With r2SCAN, we obtain for diffusion of the interstitial Al along the Σ5 (310)[001] symmetric tilt grain boundary in rock-salt TiN (remark: not checked against measurements) a migration barrier (along [001]) of 3.56 eV, a migration barrier (along [1-30]) of 3.49 eV, a migration barrier in the easiest direction minus the bulk's of 1.59 eV and a migration barrier in the easiest direction minus the bulk's, plus the segregation energy of -5.02 eV.